According to ωB97X-D3(BJ), gaseous AlMe2(NCO)⁻ (doublet, anion of: (isocyanato)dimethylaluminium) has a Al-C distance (center to ligand) of 2.004 Å, a Al-N distance of 1.889 Å, a C-Al-C angle of 113 degrees and a C-Al-N angle of 107 degrees.
According to RPBE//r2SCAN+rVV10, the reaction F(g) → F(surface) on F-covered W(110) at a coverage of 4.7 F atoms/nm², starting from the clean surface (0.85 nm² cell) (remark: r2SCAN+rVV10 missed its lab check) has a mean reaction energy (from zero up to this coverage) of -4.48 eV.
At the HSE06 on r2SCAN geometries level, a Zn atom (bonded to 4 O; 3.30 Å from the defect) at an O vacancy holding one H (charge -1; as H on metal; the missing O was bonded to 1 Ga and 3 Zn; nearest metals Ga at 1.7 Å, Zn at 1.8 Å, Zn at 2.1 Å, Ga at 3.7 Å and In at 3.7 Å) in a-InGaZnO₄ (low density, 4.75 g/cc) (remark: such values missed their lab check; a learned potential made the glass; it may ionize in a larger cell; metals trap two of the electrons, and in HSE06 such forms are almost never as stable as charge +1) shows a quadrupole coupling C_Q of ⁶⁷Zn of 27.4 MHz.
At the PBE0-D3(BJ)//ωB97X-D3(BJ) level, the gas-phase ion-pair formation e⁻ + Mo(NtBu)Me2 → MoMe2⁻ + NtBu⁺ (rearranged) + e⁻ (remark: not checked against measurements; a ground state's spin is unsure) shows a thermochemical threshold energy at 0 K of 9.77 eV.